SiC (P63mc), slip by 1/3[1-100] on (0001), 6H polytype, in the glide set, with 10×10²⁰ free holes per cm³ by r2SCAN (remark: not checked against measurements) -> unstable stacking fault energy (relaxed only along the normal) 2547 mJ/m², fraction of the slip at the energy's maximum (relaxed only along the normal) 0.5, greatest restoring stress (relaxed only along the normal) 45.02 GPa, fault energy after the whole slip (relaxed only along the normal) 1.5 mJ/m²
GaSb (F-43m), slip by 1/6[11-2] on (111), in the glide set, with 2×10²⁰ free holes per cm³ by HSE06 on r2SCAN geometries (remark: not checked against measurements; the cell has little or no gap) -> unstable stacking fault energy (relaxed only along the normal) 1077 mJ/m², fault energy after the whole slip (relaxed only along the normal) 40.4 mJ/m²
cubic InAs (indium arsenide) (F-43m, #216), shear displacement of 1/2[1-10] across the (111) slip plane, shuffle set, 2% biaxial tensile strain in the slip plane by LDA on r2SCAN geometries (remark: not checked against measurements) -> unstable stacking fault energy (also relaxed sideways) 733 mJ/m²
cubic CdTe (cadmium telluride) (F-43m, #216), shear displacement of 1/6[11-2] across the (111) slip plane, slip between the narrowly spaced planes (glide set), biaxial in-plane strain of −2% by LDA on r2SCAN geometries (remark: not checked against measurements) -> unstable stacking fault energy (relaxed only along the normal) 636 mJ/m², fault energy after the whole slip (relaxed only along the normal) 13.7 mJ/m²
orthorhombic Cu₃Ge (copper germanide) (Pmmn, #59), slip along [001] on the (010) plane, interplanar spacing at the slip plane 2.08 Å, lattice parameters b < c < a by LDA on r2SCAN geometries (remark: not checked against measurements) -> unstable stacking fault energy (relaxed only along the normal) 977 mJ/m²
cubic BeTe (beryllium telluride) (F-43m, #216), shear displacement of 1/6[11-2] across the (111) slip plane, glide-set plane by PBEsol on r2SCAN geometries (remark: not checked against measurements) -> unstable stacking fault energy (relaxed only along the normal) 920 mJ/m², fault energy after the whole slip (relaxed only along the normal) 16.2 mJ/m²
cubic ZrC (zirconium carbide) (Fm-3m, #225), shear displacement of 1/6[-1-12] across the (111) slip plane by LDA on r2SCAN geometries (remark: not checked against measurements; this path leads to another fault) -> unstable stacking fault energy (also relaxed sideways) 2845 mJ/m²
cubic ZnTe (zinc telluride) (F-43m, #216), shear displacement of 1/2[1-10] across the (111) slip plane, shuffle-type slip, 2×10²⁰ h⁺/cm³ of free carriers by HSE06 on r2SCAN geometries (remark: not checked against measurements) -> unstable stacking fault energy (relaxed only along the normal) 736 mJ/m²